Computed values

Crystal  Case  Functional  Remark  Result
free-standing HfO2 slab (parent phase: polar orthorhombic Pca21, orientation: (101), cation layers: 12)  c-axis polarization, 36 Å² cell, 3 H2O added to each surface, 1 H⁺ relocated from the positively poled to the negatively poled surface  r²SCAN+rVV10  not checked against measurements  mean bond length of O bound to 3 cations (at the polarization's positive face) 2.08 Å; mean Bader charge of O bound to 3 cations (at the polarization's positive face) -1.32 e; mean bond length of OH bound to 1 cation (at the polarization's positive face) 1.99 Å; mean Bader charge of OH bound to 1 cation (at the polarization's positive face) -0.67 e; mean bond length of OH bound to 2 cations (at the polarization's positive face) 2.18 Å; mean Bader charge of OH bound to 2 cations (at the polarization's positive face) -0.69 e
a free-standing (011) film of 8 cation layers cut from polar orthorhombic (Pca21) Hf0.5Zr0.5O2  polar axis c, Hf and Zr in alternate planes, 1×2 cell, with 3 × (F⁻ added on the positive face and O replaced by F on the negative face) per 75 Å² cell  r²SCAN+rVV10  not checked against measurements  mean bond length of O bound to 3 cations (at the polarization's positive face) 2.11 Å; mean Bader charge of O bound to 3 cations (at the polarization's positive face) -1.29 e